First-principles data

compound, space group, theory, cell volume per atom [Å3/atom]
LaRh₆SbSi₃, #187, r2SCAN, 16
C₁₆H₈F₃I₃N₂, #7, r2SCAN+rVV10, 13
O₂₄SrW₈, #121, r2SCAN+U, 14
Ba2NiZn6, P-3m1, r2SCAN, 23
Ag₂Au₆Cu, #12, r2SCAN, 17
Mg3Fe4Mo6O24, P-1, r2SCAN+U, 13
CaLaCu10, Pmmm, r2SCAN, 15
AuCa₂CuP₂, #187, r2SCAN, 20
CuO₅RhSr₂, #36, r2SCAN, 13
N₃NpSr₂, #36, r2SCAN, 17
HgLaPd, #189, r2SCAN, 24
C₈H₆Br₂I₃S₆, #63, r2SCAN+rVV10, 19